Computed values

an intermediate of the gas-phase ligand exchange Ga(CH3)3 + Al(N(CH3)2)3 → Ga(N(CH3)2)(CH3)2 + Al(N(CH3)2)2(CH3) (in the singlet state, with the new bonds and those yet to be cleaved) was studied in ωB97X-D3(BJ), where its Ga-C internuclear distance for the bond broken in going from reactants to products equals 2.22 angstrom, its Mayer bond order of the reaction's scissile Ga–C bond equals 0.51, its Al-N internuclear distance for the bond broken in going from reactants to products equals 1.94 angstrom, its Mayer bond order of the reaction's scissile Al–N bond equals 0.64, its Ga-N bond distance (bond that forms during the reaction) equals 2.01 angstrom and its Mayer bond index of the Ga-N bond that the reaction creates equals 0.58.

An F atom (bonded to Pt of the surface) of the adsorbed product of the step MoF6 → MoF5* + F* on clean Pt(111) surface (surface coverage 0.94 nm⁻²) was studied in PBEsol ΔSCF on r2SCAN+rVV10 geometries (remark: not checked against measurements; the program warned about the relaxation's electronic state; the product may have lower forms), where its ΔBE(F 1s) vs. F bonded to Mo in MoF$_6$(g) (adsorbate-free surface work function Φ added) equals -5.79 eV.

Within rev-vdW-DF2, *MoF$_6$ → *MoF$_5$ + *F on NH*-precovered Mo(321), 10.8 NH* nm⁻² (A = 1.11 nm²) (remark: this method missed its lab check on clean surfaces' barriers; the layer rearranges into a higher form than its reference, and a lower one may exist; further bonds break past the saddle) is found to have a barrier height from the adsorbed reactant to the transition state of 1.06 eV and an apparent activation energy relative to the gas-phase reactant of -1.45 eV.

Within rev-vdW-DF2, an ordered monolayer of the alkyne C14H26 (R-C≡CH → RCC* + ½ H2, R = dodecyl) on bare Ni(111) surface (molecular coverage 5.5 nm⁻², 2 per periodic cell) (remark: not checked against measurements; uncertain by about 0.2 μB) is found to have an adsorbate-induced shift in the spin moment of the FM slab of -1.2 μB per molecule.

Cleavage along a (111) plane decorated with H interstitials in Rh (Fm-3m, cubic) (1 H per 2 primitive in-plane unit cells (planar density 8.0 × 10¹⁴ cm⁻²), electrically neutral cell, fracture plane between layers initially 2.19 Å apart) was studied in RPBE on rescaled r2SCAN geometries, where its E$_{seg}$ per H atom (bulk → relaxed cleavage surface, negative values weaken cohesion) equals -0.72 eV and its relaxed (W$_{sep}$ − W$_{sep}$,pure)/W$_{sep}$,pure equals -24.6 %.

Be on Ga's site next to Mg on Ga's site in β-Ga2O3 (C2/m) (in its lowest form at each charge) was studied in DFT-HSE06 (remark: the supercell may bias an open shell's anisotropy; not checked against measurements), where its change in defect formation energy at -1.5% volumetric strain under hydrostatic deformation, charge state -1, Fermi level at the VBM equals -55 meV, its change in defect formation energy at +1.5% volumetric strain under hydrostatic deformation, charge state -1, Fermi level at the VBM equals 46 meV, its formation enthalpy change of the defect in charge state -1 with -2% equibiaxial strain in the (001) plane, Fermi energy at the valence-band edge equals -28 meV, its formation enthalpy change of the defect in charge state -1 with +2% equibiaxial strain in the (001) plane, Fermi energy at the valence-band edge equals -144 meV, its change in defect formation energy at -1% strain under uniaxial stress along [100], charge state -1, Fermi level at the VBM equals 26 meV and its change in defect formation energy at +1% strain under uniaxial stress along [100], charge state -1, Fermi level at the VBM equals -32 meV.

Within HSE06 on r2SCAN geometries, a Zn atom (bonded to 4 O; 2.41 Å from the defect) at interstitial H (charge -1; as a hydroxyl; nearest metals Zn at 2.2 Å, In at 2.4 Å, Zn at 2.4 Å, Zn at 2.7 Å and Zn at 3.0 Å) in amorphous multicomponent oxide with In, Ga and Zn cations in a mole ratio of 1:1:2 (remark: such values missed their lab check; a learned potential made the glass; it may ionize in a larger cell; metals trap two of the electrons, and in HSE06 such forms are almost never as stable as charge +1) is found to have a ⁶⁷Zn quadrupole coupling constant (C_Q) of 23.9 MHz.

The band of the antisymmetric Ru-C stretch of CH bonded to two C and Ru (mixed with the skeletal bend at C bonded to three C and Ru; skeletal bend at CH bonded to two C and Ru; the lower in wavenumber of 2 such; one mode per cell) at the reacting site after the step Ru(EtCp)2 → C14H17Ru* + H* (Ru(EtCp)2 dissociates at a C-H bond of an ethyl's CH3) on Ir(111), with a quarter layer of O in fcc hollows (2×2) (1.0 nm² cell) was studied in r2SCAN+rVV10 (remark: the product may have lower forms), where its average interatomic distance in the bonds that stretch equals 2.181 angstrom, its Cartesian interatomic force constant along the bond equals 6.3 eV/Å² and its weight of the assigned motion in the band equals 38 %.

Within r2SCAN on HSE06 geometries, interstitial Rh in β-Si3N4 (P63/m) (charge +2, spin 1/2, about Ci symmetry, nucleus: N with 3 Si at 1.78 to 1.80 Å and 1 Rh at 2.29 Å, 2.29 Å from the atom with the most spin, mean of 2 alike, the lower in isotropic coupling's size of 2 such) (remark: the sign means little, as η is near 1) is found to have a quadrupolar coupling constant C$_Q$ for nitrogen-14 of -0.69 MHz.

Within binary-encounter-Bethe (BEB) theory on G0W0 levels//ωB97X-D3(BJ), gaseous P(tBu)Cl2 (name: (tert-butyl)dichlorophosphine) (remark: not checked against measurements) is found to have a total electron-impact ionization cross section Q$_{ion}$(10 eV) of 0.0953 Å², a total electron-impact ionization cross section Q$_{ion}$(12 eV) of 0.589 Å², a total electron-impact ionization cross section Q$_{ion}$(15 eV) of 2.98 Å², a total electron-impact ionization cross section Q$_{ion}$(20 eV) of 8.17 Å², a total electron-impact ionization cross section Q$_{ion}$(30 eV) of 15.4 Å² and a total electron-impact ionization cross section Q$_{ion}$(50 eV) of 21.1 Å².

Within PBEsol on r2SCAN geometries, an extra Ag atom in amorphous HfO2 (charge -1, Fermi level at mid-gap, mean over cells' lowest sites) (remark: not checked against measurements; a learned potential made the glass; an electronic state is unsure; the glass settled further in some cells) is found to have a dissolution energy relative to bulk Ag of 2.88 eV and a dissolution energy with respect to a free Ag atom of -0.20 eV.

Within HSE06 on r2SCAN+rVV10 geometries, centrosymmetric orthorhombic (Pbcn) HfO$_2$ with Y dopants on 3.12% and V dopants on 3.12% of the metal sites (zero external stress, random alloy modelled by one Hf$_{30}$YVO$_{64}$ SQS) (remark: not checked against measurements) is found to have a calculated band-gap energy (counting any defect levels) of 3.66 eV.

An N atom (in C12H30MoN4; bonded to C and Mo, and to W of the surface; one of 2 alike) of reacted Mo(NtBu)2(NMe2)2 (split into C10H24MoN3 (on W) and C2H6N (on W)) on bare W(110) (coverage 0.67 per nm²) was studied in RPBE ΔSCF on r2SCAN+rVV10 geometries (remark: its lab check passed, but had no case like this; other products may be lower), where its N 1s BE (vs. E$_F$, one-point calibration to experiment) equals 396.96 eV.

Within DFT-HSE06, amorphous gallium zinc oxide (Ga:Zn = 1:1 in atomic ratio) with interstitial hydrogen (averaged over sites) (remark: a learned potential made the glass; not checked against measurements; some of its traps are shallow in r2SCAN, and may ionise in a larger cell) is found to have a hydride-to-hydroxyl conversion energy at charge -1 with two electrons trapped beside the OH of -0.14 eV.

The N–S complex (N$_{O}$–S$_{O}$) in α-quartz SiO$_2$ (P3$_2$21, trigonal) (charge 0, spin 1/2, about C1 symmetry, nucleus: O with 2 Si at 1.61 to 1.62 Å, 3.12 Å from the atom with the most spin) was studied in PBEsol on HSE06 geometries, where its isotropic hyperfine interaction with the oxygen-17 nucleus equals -2.57 MHz, its uniaxial hyperfine constant b of the oxygen-17 nucleus (A∥ = a + 2b) equals -1.14 MHz, its nuclear quadrupole coupling constant of ¹⁷O equals -5.20 MHz and its spin-up minus spin-down electron count in the atom's Voronoi cell equals 0.008 electrons.

Within HISS, a Si monovacancy near the interface between Si$_2$N$_2$O and Si(001) (at a depth of 7.8 Å in the Si from interface 1, site bound to 4 Si, Fermi energy at the Si valence band edge, Si as reference state) (remark: one site in one model; a nearby site is lower; a lower state of another sort isn't counted; not checked against measurements) is found to have an E^f (q = +2) of 4.14 eV, an E^f (q = +1) of 4.15 eV, an E^f (q = 0) of 4.52 eV, an E^f (q = -1) of 5.44 eV and an E^f (q = -2) of 6.79 eV.

Within PBEsol on r2SCAN+rVV10 geometries, a ferroelectric Pca2_1 Hf$_{0.5}$Zr$_{0.5}$O$_2$(001) film sandwiched between Ti-terminated TiN(111) electrodes under short-circuit conditions (8 cation planes thick, ordered alloy, rock-salt TiN strained to fit the film, abrupt single-domain model, polarization counted from cubic fluorite, with 1/2 O added and 1/2 H added for each outermost cation at its top interface, polarized away from the top interface) (remark: the same calculation in HSE06 missed its lab check; the film became distorted at an interface) is found to have an electron SBH at the interface on the tail side of the polarization vector of 0.66 eV, an electron barrier height for polarization directed toward the interface of 0.29 eV, a Φ$_p$ (P pointing away from the interface) of 3.35 eV and an E$_F$ − E$_V$ at the interface that the polarisation points towards of 3.72 eV.

AlH(CH3)2 adsorbed on Al-terminated γ-TiAl(110) precovered with 3.7 CH3CH(CH3)O per nm² (A = 1.37 nm²) was studied in r2SCAN+rVV10//rev-vdW-DF2 (remark: the same calculation in rev-vdW-DF2 missed its lab check on clean surfaces; an adsorbed state may be short-lived; the search may have missed a lower arrangement of the layer; the slab's lower magnetic state isn't used), where its adsorption energy ΔE$_{ads}$ (exothermic negative) equals -1.61 eV.

K on Mo's site in amorphous Mo2C (mean over sites) was studied in DFT-r2SCAN (remark: a learned potential made the glass), where its Q$_B$(K) equals 0.48 e, its V$_{Bader}$(K) equals 12.8 Å³, its m_K equals 0 Bohr magnetons and its shortest interatomic distance from K equals 2.52 angstrom.

A Zn atom (bonded to 4 O; 3.91 Å from the defect) at an O vacancy (charge +2; the missing O was bonded to 1 In and 3 Zn; nearest metals Zn at 2.2 Å, In at 2.2 Å, Zn at 2.3 Å, Zn at 2.3 Å and In at 2.8 Å) in amorphous In-Ga-Zn oxide (In:Ga:Zn = 5:1:3) was studied in HSE06 on r2SCAN geometries (remark: such values missed their lab check; a learned potential made the glass), where its ⁶⁷Zn quadrupole coupling constant (C_Q) equals -22.1 MHz.

Within DFT-HSE06, Hg at the Ge position in rutile GeO$_2$ (P4$_2$/mnm, tetragonal) (lowest-energy structure taken separately for each charge) (remark: the supercell may bias an open shell's anisotropy; not checked against measurements) is found to have a lowest eigenvalue of the elastic dipole tensor in charge state 0 (positive for lattice expansion) of 13.6 eV, an intermediate principal elastic dipole component, charge 0 (sign convention: positive = expansive) of 18.2 eV and a largest eigenvalue of the defect force-dipole tensor at charge 0 (positive when the defect expands the lattice) of 25.3 eV.

the gas-phase ligand exchange ScCp2Cl + SiH3N(CH3)2 → Sc(N(CH3)2)Cp2 + SiH3Cl was studied in r2SCAN-D4//ωB97X-D3(BJ) (remark: not checked against measurements), where its Δ$_r$H(298 K) equals 85.0 kJ/mol.

Within DD-RSH-CAM, F at the Ge position in GeSi$_3$ (P-4m2, tetragonal) (alloy with ordered site occupancies) (remark: a charge may not be stable; this method missed its lab check) is found to have a charge-state transition level (0/-) under the CBM of 0.11 eV.

Within LAK on r2SCAN geometries, an O atom (bonded to 1 In and 3 Zn; 3.70 Å from the defect) at interstitial H (charge -1; as a hydroxyl; nearest metals Zn at 2.5 Å, In at 2.6 Å, In at 2.6 Å, In at 2.7 Å and In at 3.1 Å) in non-crystalline In-Zn oxide of metal composition In:Zn = 5:1 (remark: such values missed their lab check; a learned potential made the glass; it may ionize in a larger cell; metals trap two of the electrons, and in HSE06 such forms are almost never as stable as charge +1; includes a lasting rearrangement of the glass) is found to have a ¹⁷O QCC (C_Q) of -1.29 MHz.